Computed values

YZr2Zn9 (space group C2/m), hafnium-on-zirconium substitution, on 1 of 6 sublattice sites; BLYP (remark: doubtful: it includes the strain energy of another functional's geometry); energy of substitution: 0.2 eV
Ni6Ge2Si (space group P-62m), Fe substituting for Ni (13-fold site), 1 in 18; PBEsol; density of states within about 0.4 eV of the Fermi energy: 0.542 states/eV per atom; spin polarisation in the vicinity of the Fermi level: -15.29 %; cell spin magnetic moment: 2.024 μB; largest local magnetic moment (spin contribution): 1.861 μB
Ta2Se (space group P4/nmm), nitrogen-on-selenium substitution, on 1 of 8 sublattice sites; r2SCAN (remark: doubtful: it includes the strain energy of another functional's geometry); energy of substitution: -0.1 eV
NiAlS2 (110) surface (space group I-42d), 7.3-Å-thick slab; r2SCAN; largest local magnetic moment (spin contribution): 0.999 μB
LaPtSi2 (space group C2/c); r2SCAN; unit-cell parameter a: 4.364 Å; cell parameter along the b axis: 16.93 Å; cell parameter along the c axis: 4.262 Å
antifluorite magnesium methanide, palladium-on-magnesium substitution, dopant: Pd, 6.25%; PBEsol (remark: doubtful); cell spin magnetic moment: 0.248 μB; largest local magnetic moment (spin contribution): 0.052 μB
Cr23C6-type Co20Al3B6, selenium-on-boron substitution, on 1 of 6 sublattice sites; HSE06 (remark: doubtful); cell spin magnetic moment: 28.83 μB
Mg2PdAu4Zn (space group P4/mmm), neutral Zn-on-Mg antisite (next to 8 Au and 4 Zn), 32-atom cell, from the pure elements; MACE-MPA-0 (machine-learned potential); E_f: 0.8 eV
LaRuNiGa2 (space group P4/nmm), neutral ruthenium-on-gallium antisite (5-fold site), 30-atom supercell; r2SCAN+SOC; density of states within about 0.4 eV of the Fermi energy: 0.697 states/eV per atom
BaBi3 (space group Pm-3m), Si substituting for Bi, 1 in 24; r2SCAN; unit-cell parameter a: 5.124 Å
Fe2AlB2 (100) surface (space group P4/mbm), 8.3-Å-thick slab; HSE06 (remark: doubtful); work function φ: 4.7 eV
Ca3Mg2Al7 (space group C2/m), (100) surface, 9.2 Å film; HSE06 (remark: doubtful); density of states within about 0.2 eV of the Fermi energy: 0.362 states/eV per atom
TaSi2C3 (space group I-4m2); r2SCAN; unit-cell parameter a: 3.176 Å; cell parameter along the c axis: 13.87 Å; ρ: 6.482 g/cm3; nearest-neighbor distance averaged over all atoms: 1.936 Å; smallest interatomic separation: 1.906 Å
La3YPtCu3 (space group Pmm2); PBEsol; average volume per atom: 23 Å3/atom
SnTeS4, neutral tellurium-site vacancy in a sheet, 36-atom supercell; r2SCAN; ionisation energy: 6.3 eV
ordered Fr2KI2.5Cl0.5 (space group P-3m1); r2SCAN; Voigt–Reuss–Hill shear modulus: 4.25 GPa; E_Hill: 11.23 GPa; C11: 15.04 GPa; C12: 6.85 GPa; C13: 9.39 GPa; C33: 12.41 GPa